Compound; Space group; Case; Theory; Remark; Result
isolated tantalum adatom on the (100) surface of copper subjected to 1.5% tensile biaxial strain; -; -; r²SCAN+rVV10; functionals disagree on its spin; "shortest distance to an Cu atom at the transition state of the lowest-barrier hop 2.32 angstrom; elevation above the unadsorbed surface's outermost atom at the activated state of the easiest hop 1.53 angstrom; Bader charge in the transition state (TS) of the easiest hop 0.69 e; abs(ms) of the adatom from Hirshfeld partitioning, saddle point of the lowest-barrier hop 1.63 μ_B"
Ge(100)-(2×1) + 1 H per dimer atom + 0.8 O/nm²; -; reaction 1/2 O2(g) → O(surface), 1.28 nm² cell; r²SCAN+rVV10; this method missed its lab check on metals; mean differential reaction energy over the range from zero to this coverage -2.50 eV
bare TiN(111), ending in Ti; -; recoil ejection of Ti from the surface, kick along the outward normal to the Ti atom, which has 3 Ti-N bonds to the surface and is outermost, 0.93 nm² cell at 0 K, one trajectory after a recoil of 7.34 eV; r²SCAN molecular dynamics; -; "displacement of Ti along the outward surface normal after 93.53 fs 3.56 angstrom; displacement of Ti along the outward surface normal after 113.18 fs 4.02 angstrom; displacement of Ti along the outward surface normal after 138.44 fs 4.54 angstrom"
amorphous In-Ga-Zn oxide (In:Ga:Zn = 4:1:1); -; Ga atom (bonded to 5 O at 1.87 to 2.07 Å), defect-free, quenched sample 6; HSE06 on r²SCAN geometries; "such values missed their lab check; a learned potential made the glass"; ⁷¹Ga quadrupolar coupling constant C_Q -18.3 MHz
amorphous In-Ga-Zn oxide (In:Ga:Zn = 2:1:3); -; Zn atom (bonded to 4 O at 1.91 to 2.08 Å), defect-free, quenched sample 6; HSE06 on r²SCAN geometries; "such values missed their lab check; a learned potential made the glass"; ⁶⁷Zn quadrupole coupling constant (C_Q) -13.1 MHz
bare β-Ga2O3(010) surface; -; reaction H2O → OH* + H* (dissociative adsorption), 1.37 nm² cell; r²SCAN+rVV10; "this method missed its lab check on barriers; no saddle was found; the barrier from the intact adsorbed state is unknown"; activation energy from the start of the reaction path 0.00 eV
Al(NMe2)3 adsorbed on Si(111), with one H on each top Si atom; -; coverage 0.87 per nm², intact; ωB97M-V//r²SCAN+rVV10; "not checked against measurements; counts from the monomer, though the vapour can be largely dimers"; adsorbate binding energy Eb (more negative = stronger binding) -0.74 eV
bare Ir(111); -; "band of the C-C stretch of CH bonded to two C and Ru (the lower in wavenumber of 2 such; one mode per cell) at the reacting site after the step RuCp2 → Ru(C5H5)* + C5H5*, 1.0 nm² cell"; rev-vdW-DF2; "not checked against measurements; the product may have lower forms"; IIR per cell (E ⊥ surface) 4.8 km/mol
α-quartz SiO2(0001) with 9.7 geminal silanols per nm²; -; etch step (*O)2SiF(OH) + HF(g) + NH3(g) → (*O)SiF2(OH) + *OH + NH3(g) (HF breaking the Si-O back bond, with NH3 as the proton's relay), 1.44 nm² cell; r²SCAN+rVV10; this method missed its lab check on barriers; "Ea from the adsorbed state 1.17 eV; ETS − E_separated reactants -0.29 eV; reverse barrier height referenced to an intermediate 0.58 eV; overall activation barrier including product desorption (maximum energy increase from any state to a subsequent one) 1.17 eV"
indium gallium oxide (amorphous, 1 In per 5 Ga); -; Ga atom (bonded to 5 O at 1.86 to 2.05 Å), defect-free, quenched sample 3; HSE06 on r²SCAN geometries; "such values missed their lab check; a learned potential made the glass"; ⁷¹Ga quadrupolar coupling constant C_Q -15.7 MHz
monoclinic hafnia; P2_1/c, #14; Cu_i-Y_Hf associate, charge 0, atom: Cu with 5 O at 1.96 to 2.45 Å and 3 Hf at 2.49 to 2.77 Å, part of the defect; PBEsol ΔSCF on r²SCAN geometries; such values missed their lab check, which had only other elements; Cu 2p XPS chemical shift vs. Cu on the Hf site (q = -3) 2.70 eV
the reaction SiH2Cl2* → SiH2Cl* + Cl* on Si-terminated C54-TiSi2(111) precovered with 3.9 (Cp) per nm²; -; 1.82 nm² cell; harmonic transition-state theory on r²SCAN+rVV10//rev-vdW-DF2; "the same calculation in rev-vdW-DF2 missed its lab check on clean surfaces' barriers; the layer has a lower arrangement that the search missed; the barrier may be too high, as the path starts above the reactants' lowest state; only an estimate, as no saddle converged; further bonds break past the saddle"; "log10 of the forward rate coefficient in s⁻¹ at 200 °C -1.8; log10 of the forward rate coefficient in s⁻¹ at 300 °C 0.4; log10 of the forward rate coefficient in s⁻¹ at 400 °C 2.0; log10 of the probability of reaction per impinging gas molecule at 300 °C, provided the layer does not block it -12.5"